amorphous InGaZnO4 of low density (5.53 g/cm³), O atom (bonded to 2 Ga and 1 Zn; 2.98 Å from the defect) at an O vacancy (charge +2; the missing O was bonded to 1 In and 3 Zn; nearest metals Zn at 2.1 Å, In at 2.2 Å, Zn at 2.7 Å, Zn at 2.8 Å and Ga at 3.3 Å)
functional: DFT (r2SCAN)
remark: not checked against measurements; a learned potential made the glass; without the cell's charged background, about 0.2 eV higher per unit of positive charge; with the core hole its sign may differ
O 1s binding energy shift in the initial-state approximation, relative to the O mean in the pristine film: -0.17 eV
O 1s binding energy shift without final-state effects, relative to the same atom in the absence of the defect: -0.34 eV